First-principles data

C at an interstitial site near the interface between (11-20)-oriented 4H-SiC and its SiO2 overlayer (0.9 Å deep in a-SiO2 from interface 1, coordination 1 C + 2 Si (q = +2), 1 C + 2 Si (q = -2)) was studied in TASK (remark: one site in one model; includes a wider rearrangement of the stack; the defect moves or rebonds away from this site; not converged with the cell's size; the same calculation in HSE06 missed its lab check), where its transition level above valence band of 4H-SiC (-1/-2) equals 2.62 eV.